First-principles data

r2SCAN meta-GGA gives Ta3CrC4 [Pm-3m] a density of 12.40 g/cm³, an energy above competing phases of 2 meV/atom, a cohesive energy of 7.71 eV/atom and a states at Fermi level of 0.27 per eV per atom.